DFT results

[HSE06] Zr3Ba4O10 (I4/mmm): calculated direct band gap = 4.89 eV
[HSE06] YIn3N4 (Cm): calculated direct band gap = 1.38 eV
[HSE06] Ca2LaTaO6 (P21): calculated direct band gap = 6.06 eV, calculated band gap including spin-orbit coupling = 5.89 eV
[HSE06] silver hexafluoroarsenate (AgAsF6) (Fm-3m): calculated direct band gap = 4.07 eV